Computed values

We ran DFT (PBEsol) on the (11$\bar{2}$0) GaAlNP surface in P3m1 (3.5 Å thick) and found that its electron affinity χ is 3.18 eV.
When a Zr-on-Nb substitution ($\mathrm{Zr_{Nb}}$) in Sc$_{2}$NbSi$_{2}$ in P4/mbm (1 out of 6) is calculated with HISS, the density of states N(E) averaged over approximately E$_{F}$ ± 0.4 eV is 0.511 states/eV per atom.